Simulation summary

LiScF4 in I41/a, (001) surface, 12.5 Å film / r2SCAN / surface energy 0.5 J m⁻²
Rb<sub>2</sub>NaTlF<sub>6</sub> (rubidium sodium thallium fluoride) in Fm-3m, No. 225 / GW (G₀W₀@r²SCAN) / calculated widest band gap in the vicinity of the Fermi level 7.324 eV / calculated gap between the highest occupied and lowest unoccupied levels 7.324 eV
CsHg<sub>2</sub>GaSe<sub>4</sub> (cesium mercury gallium selenide) in I222, No. 23, (001) surface plane, 4.6 Å film / HISS / calculated direct band gap 3.558 eV
Ba<sub>2</sub>PoMnO<sub>6</sub> in Fm-3m, No. 225 / r²SCAN+rVV10 (remark: not the ground state; doubtful: it includes the strain energy of another functional's geometry) / ΔE<sub>f</sub> -2.3 eV/atom